Calculated properties

According to r2SCAN, against HSE06's band edges, a Cu interstitial (Cu_i) in HfO2 (Pca21, no. 29) has a defect's donor level, below the conduction-band bottom of 1.48 eV, a defect's acceptor level, above the valence-band top of 4.60 eV and a defect's deepest level, from the nearer band edge of 1.96 eV.

At the r2SCAN, against HSE06's band edges level, a Tl substitutional on Mg (Tl_Mg) in MgGeP2 (I-42d, no. 122) shows a defect's donor level, below the conduction-band bottom of 0.36 eV and a defect's deepest level, from the nearer band edge of 0.36 eV.

According to r2SCAN+rVV10, against HSE06's band edges, a Cu substitutional on In (Cu_In) in In2Ba4Te2Se5 (P4/mbm, no. 127) has a defect's donor level, below the conduction-band bottom of 2.47 eV, a defect's acceptor level, above the valence-band top of 0.69 eV and a defect's deepest level, from the nearer band edge of 1.23 eV.

At the r2SCAN, against HSE06's band edges level, an As interstitial (As_i) in orthorhombic InAgS2 shows a defect's donor level, below the conduction-band bottom of 0.70 eV, a defect's acceptor level, above the valence-band top of 1.32 eV and a defect's deepest level, from the nearer band edge of 0.70 eV.

According to a hydrogen-like model (on r2SCAN+rVV10's band mass), a Sc interstitial (Sc_i) in hexagonal GeSb4Te7 (P-3m1, no. 164) (remark: a hydrogen-like estimate) has a defect's donor level, below the conduction-band bottom of 0.00 eV and a defect's deepest level, from the nearer band edge of 0.01 eV.

At the r2SCAN, against HSE06's band edges level, a Na interstitial (Na_i) in BiY3O6 (R-3, no. 148) shows a defect's donor level, below the conduction-band bottom of 1.87 eV, a defect's deepest level, from the nearer band edge of 1.87 eV and a defect's acceptor level, above the valence-band top of 1.97 eV.

According to r2SCAN, against HSE06's band edges, a Co substitutional on Al (Co_Al) in ordered Ga0.75Al0.25N (Pm, no. 6) has a defect's donor level, below the conduction-band bottom of 2.90 eV, a defect's acceptor level, above the valence-band top of 1.95 eV and a defect's deepest level, from the nearer band edge of 1.76 eV.

According to r2SCAN, against HSE06's band edges, a Cd interstitial (Cd_i) in SnLa3O6 (R-3, no. 148) has a defect's donor level, below the conduction-band bottom of 1.93 eV.